Calculated properties

| Compound | Symmetry | Method | Result |
|---|---|---|---|
| L10 AuPd(101) | - | r²SCAN | γ_surf 1.23 J m-2 |
| scandium pyrogermanate | #14 | HSE06 | calculated bandgap 5.74 eV |